First-principles data

| crystal | space group | functional | remark | result |
|---|---|---|---|---|
| Ga3AlN4 | Pm, No. 6 | DFT (LDA) | doubtful: it includes the strain energy of another functional's geometry | formation energy -1.06 eV/atom |
| LaGa2Sb | P4/mmm, No. 123 | DFT-HSE06 | - | calculated electronic band gap 0.00 eV |
| NbTaAl | Imma, No. 74 | r²SCAN+SOC | - | DOS within ~0.2 eV of EF 0.662 states/eV per atom |
| La2Ag3In | Cm, No. 8 | DFT-r2SCAN | - | DOS within ~0.2 eV of EF 0.661 states/eV per atom; intraband plasma frequency ωp (isotropic average) 2.853 eV; directionally averaged resistivity–mean free path product 24.74 10⁻¹⁶ Ω m² |